Computed values

## SnPtS₂Se₂ (No. 6), 2D sheet, 2 layers
DFT (LDA) results
remark: doubtful
ionization potential: 6.12 eV

## In₃P₂As (No. 119), (100) surface plane, 6.4 Å film
DFT-PBE results
ionization potential: 5.07 eV